Simulation summary

Q: What does DFT-PBEsol give for Pd7Mn3 (C2/m, no. 12) (remark: not the ground state)?
A: The smallest interatomic separation is 2.632 angstrom.

Q: What does DFT-HSE06 give for HgPdTl2Cl6 (C2/m, no. 12)?
A: The smallest interatomic separation is 2.297 angstrom.